Computed values

## Na$_2$LiP in #194
DFT-PBEsol results
remark: without LO-TO splitting
highest Γ-point phonon frequency: 351 cm⁻¹